DFT results

At the HSE06 level, Ca4Mg2BiAsSb2 (space group Pm, no. 6) shows a transverse acoustic velocity vT in polycrystalline form of 2.376 km/s and a Debye temperature from elastic wave velocities of 255.6 K.

At the HISS level, K4Ca2Cd2Bi3Sb (space group Fmm2) shows a transverse acoustic velocity vT in polycrystalline form of 1.658 km/s and a Debye temperature from elastic wave velocities of 165.5 K.

At the HSE06 level, Zr2AuZn (space group Pmmm) shows a transverse acoustic velocity vT in polycrystalline form of 2.173 km/s and a Debye temperature from elastic wave velocities of 271.7 K.

According to Stillinger-Weber (force field), ZnCd3Hg2Se4Te2 (space group Cm, no. 8) has a transverse acoustic velocity vT in polycrystalline form of 1.842 km/s and a Debye temperature from elastic wave velocities of 200.3 K.